{"compound": "interstitial C at the Σ5 (310)[001] symmetric tilt grain boundary in θ-CuAl2", "system": "lowest-energy site, one solute atom per 0.91 nm²", "method": "r2SCAN", "shortest C-Al distance from the solute [Å]": 1.99, "Bader charge of the C solute [e]": -3.09, "Voronoi volume of the C solute [Å³]": 10.2}